DFT results

compound  system  functional  remark  result
OH-terminated m-HfO2(-111) (terminal OH: 2.3 nm⁻², bridging OH: 2.3 nm⁻²)  Ta atom (in C6H19N3OTa; bonded to O and 3 N, and to 2 O of the surface) of the adsorbed product of the step O-Ta(NMe2)4* + H2O → O-Ta(NMe2)3(OH)* + HNMe2 (earlier: Ta(NMe2)5 binds at O-H and loses NMe2 as HNMe2), areal coverage of 0.76 per square nanometer  r²SCAN ΔSCF on r²SCAN+rVV10 geometries  its lab check passed, but had no case like this; its calibration, in a metal, may not carry over; the product may have lower forms; less sure for a transition metal in a compound  Ta 4f7/2 binding energy (referenced to the vacuum level of the adsorbate-free surface, calibrated to one measured line) 30.62 eV
bare TiN (100) substrate  surface Ti atom (bonded to H and 5 N; level with the adsorbate-free surface's top heavy atom) beside reacted BuPO3H2 (split into C4H10O3P (on Ti) and H (on Ti)), areal coverage of 0.56 per square nanometer  r²SCAN on r²SCAN+rVV10 geometries  other products may be lower  Bader charge on Ti in the ground state 1.88 e; net Bader charge of the core-ionized titanium atom, core-hole charge included 1.49 e